Q: What does r2SCAN+rVV10 give for orthorhombic CsTaSeF4 (Ama2, No. 40)?
A: The net magnetic moment is 0.00 μB per atom.

Task: estimate the a learned potential, harmonic, on a structure that the potential relaxed and DFT didn't result for ZrV2H3 (R-3m) (element: H).
Answer: lowest optical phonon at Γ (negative if imaginary) by a learned potential 153 cm⁻¹, highest phonon at Γ without the LO shift by a learned potential 1614 cm⁻¹, lowest phonon among the waves that double the cell (negative if imaginary) by a learned potential 109 cm⁻¹, most imaginary phonon (negative, or 0 if there is none) by a learned potential 0 cm⁻¹, top of the phonon spectrum by a learned potential 1614 cm⁻¹ and mean phonon frequency by a learned potential 786 cm⁻¹